{"compound": "Ba₂V₂Te₂O₁₁", "space_group": "P2₁/m, #11", "method": "LAK", "formation energy [eV/atom]": -2.4}
{"compound": "TiNiSb", "space_group": "F-43m, #216", "method": "HSEsol", "formation energy [eV/atom]": -0.7}